non-crystalline Al2O3 carrying 7.2 OH per nm² of surface, surface Al atom (bonded to 5 O, and to N of the adsorbate; 1.9 Å below the adsorbate-free surface's top heavy atom) beside intact adsorbed tBuNH2, adsorption density 0.90 nm⁻² | r²SCAN+rVV10 (remark: one small patch, and a learned potential made the glass; the surface is metastable, as it has a lower form) | shortest Al–O bond length: 1.83 Å | largest bond length d(Al–O): 2.16 Å | surface–adsorbate Al–N bond length: 2.07 Å